Calculated properties

amorphous oxide of Ga and Zn in the atomic ratio 1:1, Zn atom (neighbours O at 1.95, 1.98, 1.98 and 2.13 Å; nearest metal Zn at 2.66 Å; 4.02 Å from the defect) at an O vacancy holding one H (charge 0; as H on metal; the missing O was bonded to 1 Ga and 3 Zn; nearest metals Zn at 1.9 Å, Zn at 2.1 Å, Ga at 2.1 Å, Zn at 3.0 Å and Ga at 3.3 Å) by HSE06 on r²SCAN geometries (remark: a learned potential made the glass; the structure isn't a minimum in HSE06; it may ionize in a larger cell; this form is never the stable one in HSE06) => spin-up minus spin-down s-electron count in the atomic PAW sphere 0.021 electrons, on-site p spin magnetisation within the PAW radius 0.011 electrons, d contribution to the atomic spin moment inside the PAW sphere 0.007 electrons
amorphous oxide of Ga and Zn in the atomic ratio 2:1, Ga atom (neighbours O at 1.84, 1.85, 1.86, 1.99 and 2.16 Å; nearest metal Zn at 2.98 Å; 4.64 Å from the defect) at an O vacancy (charge +1; the missing O was bonded to 3 Ga; nearest metals Ga at 1.6 Å, Ga at 2.1 Å, Ga at 2.2 Å, Ga at 3.1 Å and Zn at 3.3 Å) by LAK on r²SCAN geometries (remark: a learned potential made the glass; this form is never the stable one in HSE06) => spin-up minus spin-down s-electron count in the atomic PAW sphere 0.002 electrons, on-site p spin magnetisation within the PAW radius 0.002 electrons, d contribution to the atomic spin moment inside the PAW sphere 0.001 electrons
amorphous oxide of In and Zn in the atomic ratio 1:1, Zn atom (neighbours O at 1.96, 2.01 and 2.02 Å; H at 1.61 Å; nearest metal Zn at 2.78 Å; 1.61 Å from the defect) at an O vacancy holding one H (charge 0; as H on metal; the missing O was bonded to 1 In and 2 Zn; nearest metals Zn at 1.8 Å, Zn at 1.9 Å, In at 2.7 Å, Zn at 3.2 Å and Zn at 3.7 Å) by DFT (r2SCAN) (remark: a learned potential made the glass; this form is never the stable one in HSE06) => spin-up minus spin-down s-electron count in the atomic PAW sphere 0.003 electrons, on-site p spin magnetisation within the PAW radius 0.003 electrons, d contribution to the atomic spin moment inside the PAW sphere 0.002 electrons
amorphous InGaZnO4 (cooled at 270 K/ps), H atom (neighbours In at 1.79 Å (which has 5 O), Zn at 1.96 Å (3 O); nearest O at 2.50 and 2.74 Å) at an O vacancy holding one H (charge 0; as H on metal; the missing O was bonded to 2 In and 1 Ga; nearest metals Ga at 1.9 Å, In at 2.3 Å, Zn at 2.7 Å, In at 2.7 Å and In at 3.6 Å) by DFT (r2SCAN) (remark: a learned potential made the glass; it may ionize in a larger cell; this form is never the stable one in HSE06) => spin-up minus spin-down s-electron count in the atomic PAW sphere 0.013 electrons